DFT results

* AlPt2Hf2Sb [Fdd2], Sb_{Al} (q = 0), 24-site supercell, all Δμ = 0 relative to the elemental phases: GAM formation energy 1.25 eV
* Al7Cu2Hf3 [C2/m], Pd_{Cu}, on 1 of 6 sublattice sites: HSE12s density of states within about 0.4 eV of the Fermi level 0.275 states/eV per atom
* ZrCu2S3 [P21/m], two-dimensional crystal, 2-layer stack: DFT (LDA) (remark: doubtful: the cells may differ in a second way, such as a distortion that only some of them made, so their differences needn't come from the stated change) electron affinity 4.83 eV
* SrTiF6 [R-3m]: DFT-PBEsol (remark: doubtful) hole mass (harmonic mean over directions) 2.826 m_e